## Zn2WGeO6 (space group R3)
SevenNet-l3i5 (machine-learned potential) results
lowest optical phonon at the zone centre (negative if imaginary): 51.90 cm⁻¹

## WTa₂ (space group Fmmm)
SevenNet-0 (machine-learned potential) results
lowest optical phonon at the zone centre (negative if imaginary): 59.34 cm⁻¹

## Cu₇Zn (space group P2/m)
MACE-MPA-0 (machine-learned potential) results
lowest optical phonon at the zone centre (negative if imaginary): 71.17 cm⁻¹

## NiNbMo₂ (space group Fm-3m)
DFT-PBE results
lowest optical phonon at the zone centre (negative if imaginary): 100.3 cm⁻¹

## double perovskite Sr₂GaTaO₆ (space group Fm-3m)
PET-OMat-S (machine-learned potential) results
lowest optical phonon at the zone centre (negative if imaginary): -102.5 cm⁻¹

## FeSi-type CoSi, +1% (001) biaxial strain
PET-OMAD-S (machine-learned potential) results
lowest optical phonon at the zone centre (negative if imaginary): 177.0 cm⁻¹

## V3Mn3Pb2 (space group Pm)
MACE-MPA-0 (machine-learned potential) results
lowest optical phonon at the zone centre (negative if imaginary): 49.07 cm⁻¹

## Sr2OTe (space group R-3m)
DFT-PBE results
lowest optical phonon at the zone centre (negative if imaginary): 83.46 cm⁻¹